Computed values

Q: What does r2SCAN give for an O atom (bonded to 2 In, 1 Ga and 1 Zn; 2.86 Å from the defect) at an O vacancy holding one H (charge +1; as H on metal; the missing O was bonded to 2 In and 1 Ga; nearest metals Ga at 1.8 Å, In at 2.3 Å, In at 2.4 Å, Ga at 3.3 Å and Zn at 3.4 Å) in reduced-density amorphous InGaZnO4 (ρ = 4.75 g cm⁻³) (remark: such values missed their lab check; a learned potential made the glass)?
A: The ¹⁷O quadrupolar coupling constant C_Q is 1.03 MHz and the asymmetry parameter η of the electric field gradient tensor is 0.77.

Q: What does LAK on r2SCAN geometries give for an O atom (bonded to 1 In and 3 Zn at 1.91 to 2.34 Å) in a-InZnO (In:Zn = 1:1) (defect-free, quenched sample 1) (remark: such values missed their lab check; a learned potential made the glass)?
A: The ¹⁷O quadrupolar coupling constant C_Q is 2.97 MHz.

Task: estimate the HSE06 on r2SCAN geometries result for an O atom (bonded to 3 In and 1 Zn at 1.88 to 2.38 Å) in a-In–Ga–Zn–O with cation ratio In:Ga:Zn = 2:1:2 (defect-free, quenched sample 2) (remark: such values missed their lab check; a learned potential made the glass).
Answer: ¹⁷O quadrupolar coupling constant C_Q 3.49 MHz

Task: estimate the r2SCAN result for an O atom (bonded to 2 In and 1 Ga; 3.17 Å from the defect) at interstitial H (charge +1; as a hydroxyl; nearest metals Zn at 2.5 Å, In at 2.7 Å, Zn at 2.8 Å, Ga at 3.0 Å and Zn at 3.0 Å) in a-In–Ga–Zn–O with cation ratio In:Ga:Zn = 1:3:2 (remark: such values missed their lab check; a learned potential made the glass).
Answer: ¹⁷O quadrupolar coupling constant C_Q 4.13 MHz and asymmetry parameter η of the electric field gradient tensor 0.44

Task: estimate the LAK on r2SCAN geometries result for an O atom (bonded to 2 In and 1 Ga; 3.39 Å from the defect) at interstitial H (charge -1; as a hydroxyl; nearest metals Zn at 2.4 Å, Ga at 2.5 Å, In at 2.5 Å, In at 3.0 Å and Ga at 3.2 Å) in amorphous In-Ga-Zn oxide (In:Ga:Zn = 2:2:1) (remark: such values missed their lab check; a learned potential made the glass; it may ionize in a larger cell; metals trap two of the electrons, and in HSE06 such forms are almost never as stable as charge +1).
Answer: ¹⁷O quadrupolar coupling constant C_Q 4.97 MHz

Q: What does r2SCAN give for an O atom (bonded to 3 Ga; 3.96 Å from the defect) (the lower in coupling of 2 such) at an O vacancy (charge +2; the missing O was bonded to 3 Ga; nearest metals Ga at 1.7 Å, Ga at 2.0 Å, Ga at 2.0 Å, Ga at 3.0 Å and Ga at 3.5 Å) in non-crystalline Ga2O3 (remark: such values missed their lab check; a learned potential made the glass; includes a lasting rearrangement of the glass)?
A: The ¹⁷O quadrupolar coupling constant C_Q is 4.17 MHz and the asymmetry parameter η of the electric field gradient tensor is 0.53.

Q: What does LAK on r2SCAN geometries give for an O atom (bonded to 2 Ga and 1 Zn; to 3 Ga and 1 Zn without the defect; 2.65 Å from the defect) at an O vacancy (charge 0; the missing O was bonded to 1 In, 2 Ga and 1 Zn; nearest metals Ga at 1.6 Å, In at 1.7 Å, Ga at 2.1 Å, Zn at 2.5 Å and Zn at 3.6 Å) in a-In–Ga–Zn–O with cation ratio In:Ga:Zn = 1:2:1 (remark: such values missed their lab check; a learned potential made the glass)?
A: The ¹⁷O quadrupolar coupling constant C_Q is -5.20 MHz.

Task: estimate the HSE06 on r2SCAN geometries result for an O atom (bonded to 4 In at 2.10 to 2.29 Å) in a-In–Ga–Zn–O with cation ratio In:Ga:Zn = 10:1:1 (defect-free, quenched sample 2) (remark: such values missed their lab check; a learned potential made the glass).
Answer: ¹⁷O quadrupolar coupling constant C_Q -2.13 MHz

Task: estimate the r2SCAN with semicore states result for an O atom (bonded to 2 In and 1 Ga at 1.86 to 2.13 Å) in amorphous In-Ga-Zn oxide (In:Ga:Zn = 2:1:1) (defect-free, quenched sample 5) (remark: such values missed their lab check; a learned potential made the glass).
Answer: ¹⁷O quadrupolar coupling constant C_Q 5.21 MHz

Q: What does HSE06 on r2SCAN geometries give for an O atom (bonded to 2 In and 2 Zn; 2.47 Å from the defect) at an O vacancy holding two H (charge 0; as two H on metals; the missing O was bonded to 3 In and 1 Zn; nearest metals In at 2.1 Å, Zn at 2.1 Å, In at 2.2 Å, In at 2.6 Å and Zn at 2.9 Å) in amorphous In-Zn oxide (In:Zn = 1:3) (remark: such values missed their lab check; a learned potential made the glass)?
A: The ¹⁷O quadrupolar coupling constant C_Q is 2.99 MHz.

Task: estimate the r2SCAN with semicore states result for an O atom (bonded to 1 In and 3 Zn at 2.00 to 2.11 Å) in a-In–Ga–Zn–O with cation ratio In:Ga:Zn = 5:1:6 (defect-free, quenched sample 2) (remark: such values missed their lab check; a learned potential made the glass).
Answer: ¹⁷O quadrupolar coupling constant C_Q -3.38 MHz